Computed values

According to PBEsol on HSE06 geometries, W on Si's site in 3C-SiC (F-43m) (3C polytype, charge +1, spin 1/2, about D2d symmetry, nucleus: W with 4 C at 1.99 Å, part of the defect and with the most spin) (remark: transition-metal guests' couplings missed their lab check; not a gapped ground state in this method; much of the isotropic part may be the PAW potential's error; the PAW potential made test molecules' isotropic parts too large; the orbital term is left out, and may be large; the isotropic part lacks core polarization) has a ¹⁸³W Fermi contact coupling a_iso of -49.5 MHz.
According to PBEsol on HSE06 geometries, a defect pair of tungsten at the hafnium position and lanthanum at the hafnium position in ordered Hf0.5Zr0.5O2 (Pc, No. 7) (polar orthorhombic phase, Hf and Zr in alternate (001) planes, charge -1, spin 1, about C1 symmetry, nucleus: W with 7 O at 2.02 to 2.19 Å, part of the defect and with the most spin) (remark: transition-metal guests' couplings missed their lab check; much of the isotropic part may be the PAW potential's error; the PAW potential made test molecules' isotropic parts too large; the orbital term is left out, and may be large; the isotropic part lacks core polarization) has a ¹⁸³W Fermi contact coupling a_iso of -113 MHz.
At the DD-PBE0 on HSE06 geometries level, a defect pair of tungsten at the hafnium position and sulfur at the oxygen position in monoclinic HfO2 (P21/c, No. 14) (charge +1, spin 1/2, on the O site with 4 Hf at a mean 2.20 Å, about C1 symmetry, nucleus: W with 6 O at 1.86 to 2.37 Å and 1 S at 2.27 Å, part of the defect and with the most spin) (remark: transition-metal guests' couplings missed their lab check; much of the isotropic part may be the PAW potential's error; the PAW potential made test molecules' isotropic parts too large; the orbital term is left out, and may be large; the isotropic part lacks core polarization) shows a ¹⁸³W Fermi contact coupling a_iso of -183 MHz.